Formula	Symmetry	Functional	Remark	RPBE adsorption energy difference E_ads(N) − E_ads(O) [eV]
B20 CoSi	P213	RPBE	+0.86 eV on another face	0.429